Simulation summary

formula; case; theory; Bader charge on the Te atom in the adatom position [e]; Bader atomic charge of Te in the outermost layer [e]
clean GaSb (110); reaction Te (adatom) + Sb (top layer) → Te (top layer) + Sb (adatom) (incorporation of an adatom), in-plane supercell area 1.58 nm²; r²SCAN+rVV10; -0.41; -0.55